Simulation summary

With CCSD(T)//ωB97X-D3(BJ), we obtain for the appearance of Cl⁺ from gaseous SiClBr2 under electron impact (co-products: SiBr2 + 2 e⁻) (remark: not checked against measurements) an Eth (thermochemical, 0 K) of 15.70 eV.